First-principles data

At the DFT (r2SCAN) level, the (11-20) surface of covellite CuS in P63/mmc shows a work function φ of 5.46 eV.